Crystal & Symmetry & Case & Theory & Remark & Result \\
\hline
AlBN2 & P-3m1 & - & revPBE+D3(BJ) & doubtful: it relaxed to a cell whose proportions differ from the given one's by over 8% & V/N 11.3 Å^3/atom \\
YCuOTe & P3m1, no. 156 & - & LDA (VWN) & - & density of electronic states g(E) within roughly 0.2 eV on either side of the Fermi level 0.198 states/eV per atom; avg. Fermi velocity v$_F$ 2.949 10⁵ m/s \\
Sr2Ag2CTe & P-6m2 & - & DFT (PBEsol) & - & density 6.141 g/cc; avg. NN distance r$_{NN}$ 2.726 angstrom; a 4.422 angstrom; c lattice constant 8.471 angstrom; mean distance d$_{avg}$ of the 6 nearest atoms from the Sr site 3.071 angstrom \\
RuCoIr$_2$Si$_8$ & P2/m, no. 10 & - & PET-OMat-S (machine-learned potential) & - & Voigt–Reuss–Hill shear modulus 46.78 GPa; VRH-averaged elastic modulus E 128.4 GPa \\
TiWCN & P3, no. 143 & at 2.5 GPa & DFT (PBE) & - & relative volume change -0.966 % \\
RbCuTe & P4/nmm, no. 129 & (001) in-plane biaxial strain of +0.5% & PET-OMAD-S (machine-learned potential) & without LO-TO splitting & ω$_{max}$(Γ) 134 cm-1 \\
Ru3NiSi4 & R3 & - & PET-OMat-S (machine-learned potential) & - & Voigt–Reuss–Hill shear modulus 83.94 GPa; VRH-averaged elastic modulus E 221.7 GPa; C$_{11}$ 342.9 GPa; C$_{12}$ 158.1 GPa; C$_{13}$ 126.1 GPa; C$_{33}$ 349.6 GPa \\
PdTe$_2$ & Pa$\bar{3}$, no. 205 & at 4 GPa & MACE-MPA-0 (machine-learned potential) & - & frequency of the lowest Γ-point optical mode (negative values denote imaginary frequencies) 41.84 cm-1 \\
PdZnP$_4$ & Pc, no. 7 & -1% axial strain in the [001] direction & DFT (PBEsol) & - & longest P–X distance (X = first-shell neighbor) 2.428 angstrom; mean transverse strain ε$_{trans}$ 0.260 % \\
TiSiO4 & P63mc & - & MS2 & doubtful & hole effective mass (harmonic mean over directions) 1.800 m₀ \\
GeSi$_2$ & P3m1, no. 156 & - & LDA (VWN) & - & calculated E$_{gap}$ 0.45 eV \\
Pt$_3$CoGeSi$_3$ & Pm, no. 6 & - & WC & doubtful: it includes the strain energy of another functional's geometry & formation energy from the elements -0.63 eV atom⁻¹ \\